DFT results

Cs2PbSi (I-4c2) / r2SCAN / total magnetic moment per atom: 0.00 μB/atom
Ba₃Sc₂IrO₉ (P3̄m1, No. 164) / r2SCAN / incompressibility: 139 GPa
HgZnBe₂S₄ (I4̄2m, No. 121), (110) slab / r2SCAN / surface formation energy: 0.47 J/m2
Nb₆GeSb (Pm3̄, No. 200) / r2SCAN / incompressibility: 182 GPa
Lu₃Al(TeO₆)(BO₃)₂ (R3, No. 146) / HSE06 / volume per atom: 11.4 Å^3/atom
GaAl₄As₅ (R3m, No. 160) / HSE06 / formation energy: -0.58 eV atom⁻¹
HgGaAsBr₂ (Fddd, No. 70) / r²SCAN+rVV10 / shear modulus of elasticity: 12 GPa / Young's modulus E: 31 GPa
GaAlP₂ (P3m1, No. 156) / r2SCAN / total magnetic moment per atom: 0.00 μB/atom
NbMo₆N₄ (C2/m, No. 12), (401) slab / r2SCAN / surface formation energy: 1.86 J/m2
α-AgVO₃ / r²SCAN+rVV10 / total magnetic moment per atom: 0.00 μB/atom
RbZn₂Sb₂ (I4/mmm, No. 139), spin-orbit: if heavy / the Boltzmann equation for a metal (on r²SCAN's electron-phonon coupling, with PBEsol's spin-orbit correction) / resistivity due to phonon scattering at 300 K, calculated with the r2SCAN functional and any correction for spin-orbit interaction: 34.32 μΩ cm / phonon-limited resistivity along the most conductive direction at 300 K: 22.93 μΩ cm / resistivity anisotropy ρ_max/ρ_min: 209.90 / electron mean free path λ at 300 K (r2SCAN, with any SOC correction): 8.3 nm / electron transport relaxation time τ_tr at 300 K (Drude model, r2SCAN, incl. any SOC correction): 9.4 fs / r2SCAN square-wire resistivity ρ (w = 8 nm, T = 300 K, any SOC correction included): 31.3 μΩ cm
Lu₃SiSe₂ (Immm, No. 71) / r2SCAN / volume per atom: 22.8 Å^3/atom
Sc₂AuZn (P4/mmm, No. 123) / r2SCAN / rms group velocity of electrons at the Fermi energy: 5.16 10⁵ m/s / ħω_p,a: 2.93 eV / ω_p (E ∥ b): 2.93 eV / Drude plasma frequency for E ∥ c: 4.91 eV
TaMo (Imma, No. 74) / r2SCAN / incompressibility: 238 GPa
Tl₅SrTiVS₈ (P2₁, No. 4) / r²SCAN+rVV10 / incompressibility: 22 GPa
cubic NiP₂ / r2SCAN / formation energy: -0.43 eV atom⁻¹ [measured: NiP2 (C2/c): formation enthalpy -129.3 kJ/mol, or -0.4467 eV/atom (298 K, relative to white phosphorus)]
V4CAs3 (P63/mmc) / PBEsol / mass density: 7.03 g/cm^3 / formation energy with respect to competing phases: 17 meV atom⁻¹ / total DOS at the Fermi energy: 0.41 per eV per atom
Er₂PdH₆ (I4/mmm, No. 139) / r2SCAN / mass density: 9.02 g/cm^3 / total DOS at the Fermi energy: 0.155 per eV per atom
SrMoO₃ (Pm3̄m, No. 221) / LDA / formation energy: -2.80 eV atom⁻¹ [measured: formation enthalpy -306 kcal/mol (298 K)]
CdGaAsSe (P3m1, No. 156) / r2SCAN / mass density: 5.47 g/cm^3 / formation energy with respect to competing phases: 50 meV atom⁻¹ / cohesive energy: 2.89 eV atom⁻¹
As2Te2Se (P21), temperature: 600, bands: hse06, carriers: electrons, doping: 19 / perturbation theory (r²SCAN) / ε_inf specified in the AMSET settings: 13.3
Pd₃Sb₂Te₂ (R3̄m, No. 166) / r2SCAN / rms group velocity of electrons at the Fermi energy: 5.31 10⁵ m/s / ħω_p,a: 4.30 eV / ω_p (E ∥ b): 4.30 eV / Drude plasma frequency for E ∥ c: 2.69 eV
Ca₄AgO₅ (I4/m, No. 87) / r2SCAN / plasma energy (minimum over polarisation directions): 0.90 eV / second-largest principal plasma energy ħω_p as a fraction of the largest: 0.27 / planar-surface α_s: 75 % / luminous transmittance in daylight (10 nm film): 81 % / plasmonic figure of merit −ε′/ε″ at 633 nm: 0.00 / R(633 nm): 13 %
CrS (Cccm) / r2SCAN / formation energy: -0.80 eV atom⁻¹ [measured: CrS (phase not stated): formation enthalpy -37.2 kcal/mol (298 K)]
NaAg₃Ti₂Se₆ (P1, No. 1) / r²SCAN+rVV10 / total magnetic moment per atom: 0.00 μB/atom
CuBSeS (I2₁2₁2₁, No. 24), temperature: 300 / r2SCAN / lattice thermal conductivity along the most conductive direction at 300 K (BTE, r2SCAN): 7.83 W/(m K) / r2SCAN-BTE orientationally averaged lattice thermal conductivity at 300 K in the isotopically pure limit: 7.11 W/(m K) / 4ph scattering rate Γ_4ph normalised by the total rate for heat-carrying modes at 300 K (BTE with r2SCAN force constants): 7.2 % / Λ_50 at 300 K (phonon BTE, r2SCAN): 122.3 nm / BTE-calculated LTC along the a axis at 300 K using r2SCAN: 6.66 W/(m K) / κ_lat,b (300 K, BTE, r2SCAN): 6.32 W/(m K)
ScHfIrPtSb₂ (R3m, No. 160) / r2SCAN / incompressibility: 145 GPa
TiW₃O₈ (P3m1, No. 156) / r²SCAN+U / shear modulus of elasticity: 127 GPa / Young's modulus E: 318 GPa
calcium-ferrite-type CaGa₂O₄ (Pnma, No. 62) / r²SCAN0 / total magnetic moment per atom: 0.00 μB/atom
HgBiSb (Cm) / r²SCAN+rVV10 / computed E_gap: 0.00 eV
PbTe₃ (P4/mmm, No. 123) / G₀W₀@r²SCAN / reduction in band dispersion at E_F by G₀W₀ corrections to r²SCAN: -3 % / occupied band width W_occ (G0W0 starting from r²SCAN): 5.57 eV / G_0W_0(r²SCAN) QP spectral weight Z at the Fermi energy: 0.73
CuO (P2₁/c, No. 14) / r²SCAN+U / total magnetic moment per atom: 0.00 μB/atom